Computed values

HSE06 ΔSCF on r2SCAN+rVV10 geometries run on (0001)-oriented β-Si3N4 with surface concentrations of 6.0 × 10¹⁴ NH2/cm² and 6.0 × 10¹⁴ NH/cm², N atom (in Cl3H3N2W; bonded to 2 H and N; accepting an H bond from N, donating an H bond to Cl) of the adsorbed product of the step N-WCl4* + N2H4 → N-WCl3(NHNH2)* + HCl (earlier: WCl5 binds at N-H and loses Cl as HCl), coverage 0.67 per nm² (remark: its lab check passed, but had no case like this; the product may have lower forms) finished: N 1s core ionization energy (relative to the vacuum level of the surface with no adsorbate, calibrated using one experimental peak) = 403.34 eV, nitrogen 1s core-electron binding energy shift (ΔCEBE) from the same level in the substrate = 2.90 eV